Calculated properties

formula, space group, theory, remark, alloy formation enthalpy from the Pm-3m parent compounds Na4Br3I and Ag4Br3I [meV per atom]
cubic AgNa3Br3I, Pm-3m, DFT-HSE06, doubtful: the cell and its end members may not have kept one structure, 21.20